Computed values

| formula | system | method | remark | isotropic hyperfine coupling constant A_iso of the 14N nucleus with the most spin density, charge state +2 [MHz] |
|---|---|---|---|---|
| N_O with added F near the a-SiO2/a-InGaZnO4 interface | 1.3 Å into the amorphous InGaZnO4 from interface 1 | HSE | one site in one model; its depth differs with its charge; this method missed its lab check | 20.4 |